Simulation summary

We ran optB86b-vdW on MnAu2F6 (C2/m, no. 12) and found that its density of states within about 0.2 eV of the Fermi energy is 0.152 states/eV per atom, its electron spin polarization in an energy window around EF is 64.36 % and its largest atomic spin magnetic moment is 2.908 Bohr magnetons.

We ran SCAN on Au4Bi3Sb (I4/mmm) and found that its density of states within about 0.2 eV of the Fermi energy is 0.485 states/eV per atom.

We ran LAK on GaFeRuCr (F-43m, no. 216) and found that its density of states within about 0.2 eV of the Fermi energy is 0.928 states/eV per atom, its Fermi-surface average of vF is 2.399 10⁵ m/s, its electron spin polarization in an energy window around EF is -15.59 % and its largest atomic spin magnetic moment is 2.893 Bohr magnetons.

When GaIn3Te3Se (Cm, no. 8) (+1.5% uniaxial strain along [010], other dimensions held) is calculated with PBEsol, the density of states within about 0.2 eV of the Fermi energy is 0.418 states/eV per atom, the strain energy per atom is 1.221 meV/atom and the stress along the uniaxial loading direction (positive for tension) is 1.031 GPa.

We ran PBEsol on CuPtK5O2 (P4/mmm, no. 123) and found that its density of states within about 0.2 eV of the Fermi energy is 0.985 states/eV per atom, its Voigt–Reuss–Hill shear modulus is 12.29 GPa, its Young's modulus (Voigt–Reuss–Hill average) is 31.29 GPa, its C11 is 47.65 GPa, its C12 is 5.43 GPa and its C13 is 8.21 GPa.

When NbTaCN (C2/m, no. 12) is calculated with PBEsol, the density of states within about 0.2 eV of the Fermi energy is 0.313 states/eV per atom.

We ran TPSS on Y4PtAl3 (Pmm2) (-3% biaxial strain in the (010) plane) and found that its density of states within about 0.2 eV of the Fermi energy is 0.836 states/eV per atom.

We ran OFR2 on Al4Pd5Mg (P4/mmm, no. 123) (-2% biaxial strain in the (100) plane) and found that its density of states within about 0.2 eV of the Fermi energy is 0.341 states/eV per atom and its mean biaxial stress (tension positive) is -2.677 GPa.

We ran BEEF-vdW on Co4NbB2 (Cmmm, no. 65) (spins ferromagnetic) and found that its density of states within about 0.2 eV of the Fermi energy is 1.009 states/eV per atom, its electron spin polarization in an energy window around EF is -15.10 % and its largest atomic spin magnetic moment is 0.722 Bohr magnetons.

We ran r2SCAN+D4 on Ba2Au4Zn3Ga (P-4m2) (+4.5% biaxial strain in the (001) plane) and found that its density of states within about 0.2 eV of the Fermi energy is 0.347 states/eV per atom.

We ran PBEsol on Ca2Ir3As4 (P4mm) (on the lattice of Ca2Co3As4) and found that its density of states within about 0.2 eV of the Fermi energy is 0.399 states/eV per atom.

We ran HLE17 on IrCa2O4 (I4/mmm, no. 139) and found that its density of states within about 0.2 eV of the Fermi energy is 0.570 states/eV per atom.

We ran TPSS on AuPt (Pm-3m, no. 221) and found that its density of states within about 0.2 eV of the Fermi energy is 0.781 states/eV per atom and its Fermi-surface average of vF is 4.342 10⁵ m/s.

We ran LDA on SnCo2Ni5 (I4/mmm, no. 139) and found that its density of states within about 0.2 eV of the Fermi energy is 1.077 states/eV per atom, its electron spin polarization in an energy window around EF is -51.82 % and its largest atomic spin magnetic moment is 1.579 Bohr magnetons.

When Pt2NbSe4Te2 (Cm, no. 8) (+1% uniaxial strain along [010]) is calculated with LDA, the density of states within about 0.2 eV of the Fermi energy is 0.487 states/eV per atom.

When GeSi6C (Amm2, no. 38) (+1.5% uniaxial strain along [001]) is calculated with rSCAN, the density of states within about 0.2 eV of the Fermi energy is 0.058 states/eV per atom.